Simulation summary

r²SCAN+rVV10 predicts that Ag₂CuPTe₄ in I4̄ (remark: with most of the surface rearranged) has an elongation of the equilibrium crystal habit of 1.06, a flatness of the crystal's equilibrium form of 1, a fractional area of the dominant set of symmetry-equivalent faces on the Wulff polyhedron of 37 %, an area-weighted mean surface energy from the Wulff construction of 0.41 J/m^2, a formation energy of a 5 nm nanoparticle of 0.107 eV atom⁻¹ and a particle sphericity from the Wulff construction of 0.97. r²SCAN predicts that NbP in I4₁md has an elongation of the equilibrium crystal habit of 1, a flatness of the crystal's equilibrium form of 1, a fractional area of the dominant set of symmetry-equivalent faces on the Wulff polyhedron of 29 %, an area-weighted mean surface energy from the Wulff construction of 2.32 J/m^2, a formation energy of a 5 nm nanoparticle of -0.821 eV atom⁻¹ and a particle sphericity from the Wulff construction of 0.97. r²SCAN+U predicts that alpha-Ga₂O₃ in R3̄c (remark: with most of the surface rearranged) has an elongation of the equilibrium crystal habit of 1, a flatness of the crystal's equilibrium form of 1.15, an area-weighted mean surface energy from the Wulff construction of 1.43 J/m^2, a formation energy of a 5 nm nanoparticle of -2.048 eV atom⁻¹ and a particle sphericity from the Wulff construction of 0.94. r²SCAN gives Cu3Au-type MnNi₃ an elongation of the equilibrium crystal habit of 1, a flatness of the crystal's equilibrium form of 1, a fractional area of the dominant set of symmetry-equivalent faces on the Wulff polyhedron of 50 %, an area-weighted mean surface energy from the Wulff construction of 2.339 J/m^2, a formation energy of a 5 nm nanoparticle of 0.002 eV atom⁻¹ and a particle sphericity from the Wulff construction of 0.96. r²SCAN predicts that Y₂AsO in Pmmn has an elongation of the equilibrium crystal habit of 1.01, a flatness of the crystal's equilibrium form of 1.23, a fractional area of the dominant set of symmetry-equivalent faces on the Wulff polyhedron of 35 %, an area-weighted mean surface energy from the Wulff construction of 1.079 J/m^2, a formation energy of a 5 nm nanoparticle of -2.297 eV atom⁻¹ and a particle sphericity from the Wulff construction of 0.94. r²SCAN predicts that Ru₂Ir in Cmcm has an elongation of the equilibrium crystal habit of 1.03, a flatness of the crystal's equilibrium form of 1.033, an area-weighted mean surface energy from the Wulff construction of 3.06 J/m^2, a formation energy of a 5 nm nanoparticle of 0.275 eV atom⁻¹ and a particle sphericity from the Wulff construction of 0.95. r²SCAN gives SmCuSn in P6₃mc an elongation of the equilibrium crystal habit of 1, a flatness of the crystal's equilibrium form of 1.19, an area-weighted mean surface energy from the Wulff construction of 1.21 J/m^2, a formation energy of a 5 nm nanoparticle of -0.461 eV atom⁻¹ and a particle sphericity from the Wulff construction of 0.94. r²SCAN gives ε-Cu₃Sb in Pmmn (remark: with most of the surface rearranged) an elongation of the equilibrium crystal habit of 1.27, a flatness of the crystal's equilibrium form of 1.32, a fractional area of the dominant set of symmetry-equivalent faces on the Wulff polyhedron of 38 %, an area-weighted mean surface energy from the Wulff construction of 0.443 J/m^2, a formation energy of a 5 nm nanoparticle of 0.156 eV atom⁻¹ and a particle sphericity from the Wulff construction of 0.88. r²SCAN predicts that SmRh₃Ge₂ in Imma has an elongation of the equilibrium crystal habit of 1.01, a flatness of the crystal's equilibrium form of 1.034, a fractional area of the dominant set of symmetry-equivalent faces on the Wulff polyhedron of 26 %, an area-weighted mean surface energy from the Wulff construction of 1.60 J/m^2, a formation energy of a 5 nm nanoparticle of -0.684 eV atom⁻¹ and a particle sphericity from the Wulff construction of 0.95. r²SCAN gives monoclinic BaIrO₃ in C2/m an elongation of the equilibrium crystal habit of 1.33, a flatness of the crystal's equilibrium form of 1.01, a fractional area of the dominant set of symmetry-equivalent faces on the Wulff polyhedron of 34 %, an area-weighted mean surface energy from the Wulff construction of 0.854 J/m^2, a formation energy of a 5 nm nanoparticle of -1.714 eV atom⁻¹ and a particle sphericity from the Wulff construction of 0.89. r²SCAN gives Ti₃Zn₃C in Fd3̄m (remark: with most of the surface rearranged) an elongation of the equilibrium crystal habit of 1, a flatness of the crystal's equilibrium form of 1, an area-weighted mean surface energy from the Wulff construction of 2.048 J/m^2, a formation energy of a 5 nm nanoparticle of -0.304 eV atom⁻¹ and a particle sphericity from the Wulff construction of 0.96. r²SCAN predicts that Cr₄SiS₈ in F4̄3m has an elongation of the equilibrium crystal habit of 1, a flatness of the crystal's equilibrium form of 1, an area-weighted mean surface energy from the Wulff construction of 0.363 J/m^2, a formation energy of a 5 nm nanoparticle of -0.871 eV atom⁻¹ and a particle sphericity from the Wulff construction of 0.82. r²SCAN+rVV10 predicts that η-AuSn₄ in Ccce has an elongation of the equilibrium crystal habit of 1.01, a flatness of the crystal's equilibrium form of 1.05, a fractional area of the dominant set of symmetry-equivalent faces on the Wulff polyhedron of 25 %, an area-weighted mean surface energy from the Wulff construction of 0.618 J/m^2, a formation energy of a 5 nm nanoparticle of 0.109 eV atom⁻¹ and a particle sphericity from the Wulff construction of 0.97. r²SCAN predicts that Y₂TcAl₃ in P6₃/mmc has an elongation of the equilibrium crystal habit of 1.29, a flatness of the crystal's equilibrium form of 1, a fractional area of the dominant set of symmetry-equivalent faces on the Wulff polyhedron of 32 %, an area-weighted mean surface energy from the Wulff construction of 1.54 J/m^2, a formation energy of a 5 nm nanoparticle of -0.324 eV atom⁻¹ and a particle sphericity from the Wulff construction of 0.96. r²SCAN gives Zr₄CuO₂ in Cmcm an elongation of the equilibrium crystal habit of 1.01, a flatness of the crystal's equilibrium form of 1.02, a fractional area of the dominant set of symmetry-equivalent faces on the Wulff polyhedron of 22 %, an area-weighted mean surface energy from the Wulff construction of 1.72 J/m^2, a formation energy of a 5 nm nanoparticle of -1.489 eV atom⁻¹ and a particle sphericity from the Wulff construction of 0.95. r²SCAN+rVV10 gives Ag₄TeS₅ in I4/m an elongation of the equilibrium crystal habit of 1, a flatness of the crystal's equilibrium form of 1.09, a fractional area of the dominant set of symmetry-equivalent faces on the Wulff polyhedron of 28 %, an area-weighted mean surface energy from the Wulff construction of 0.593 J/m^2, a formation energy of a 5 nm nanoparticle of 0.026 eV atom⁻¹ and a particle sphericity from the Wulff construction of 0.96. r²SCAN+D4 predicts that Ac₄N₃ in R3̄m has an elongation of the equilibrium crystal habit of 1, a flatness of the crystal's equilibrium form of 1.24, a fractional area of the dominant set of symmetry-equivalent faces on the Wulff polyhedron of 31 %, an area-weighted mean surface energy from the Wulff construction of 0.93 J/m^2, a formation energy of a 5 nm nanoparticle of -0.995 eV atom⁻¹ and a particle sphericity from the Wulff construction of 0.94. r²SCAN predicts that CaNiAl₂ in Cmcm has an elongation of the equilibrium crystal habit of 1.01, a flatness of the crystal's equilibrium form of 1.36, a fractional area of the dominant set of symmetry-equivalent faces on the Wulff polyhedron of 21 %, an area-weighted mean surface energy from the Wulff construction of 1.202 J/m^2, a formation energy of a 5 nm nanoparticle of -0.321 eV atom⁻¹ and a particle sphericity from the Wulff construction of 0.93. r²SCAN predicts that orthorhombic Ruddlesden–Popper La₄Ni₃O₁₀ in Cmce has an elongation of the equilibrium crystal habit of 1.03, a flatness of the crystal's equilibrium form of 1.23, a fractional area of the dominant set of symmetry-equivalent faces on the Wulff polyhedron of 37 %, an area-weighted mean surface energy from the Wulff construction of 1.229 J/m^2, a formation energy of a 5 nm nanoparticle of -2.574 eV atom⁻¹ and a particle sphericity from the Wulff construction of 0.95. r²SCAN predicts that Re₂C in P6₃/mmc has an elongation of the equilibrium crystal habit of 1.01, a flatness of the crystal's equilibrium form of 1, a fractional area of the dominant set of symmetry-equivalent faces on the Wulff polyhedron of 35 %, an area-weighted mean surface energy from the Wulff construction of 3.87 J/m^2, a formation energy of a 5 nm nanoparticle of 0.266 eV atom⁻¹ and a particle sphericity from the Wulff construction of 0.95. r²SCAN predicts that VS₂I₂ in P1̄ has an elongation of the equilibrium crystal habit of 1.544. r²SCAN gives Ti₅NbC₃ in C2/m (remark: with most of the surface rearranged) an elongation of the equilibrium crystal habit of 1.16, a flatness of the crystal's equilibrium form of 1, a fractional area of the dominant set of symmetry-equivalent faces on the Wulff polyhedron of 25 %, an area-weighted mean surface energy from the Wulff construction of 2.59 J/m^2, a formation energy of a 5 nm nanoparticle of -0.437 eV atom⁻¹ and a particle sphericity from the Wulff construction of 0.94. r²SCAN predicts that Mn2Ni2GeSi in Pmc21 has an elongation of the equilibrium crystal habit of 1.044, a flatness of the crystal's equilibrium form of 1.04, a fractional area of the dominant set of symmetry-equivalent faces on the Wulff polyhedron of 29 %, an area-weighted mean surface energy from the Wulff construction of 1.64 J/m^2, a formation energy of a 5 nm nanoparticle of -0.261 eV atom⁻¹ and a particle sphericity from the Wulff construction of 0.96. r²SCAN gives pyrochlore La2Hf2O7 in Fd-3m an elongation of the equilibrium crystal habit of 1, a flatness of the crystal's equilibrium form of 1, a fractional area of the dominant set of symmetry-equivalent faces on the Wulff polyhedron of 100 %, an area-weighted mean surface energy from the Wulff construction of 1.33 J/m^2, a formation energy of a 5 nm nanoparticle of -3.695 eV atom⁻¹ and a particle sphericity from the Wulff construction of 0.927.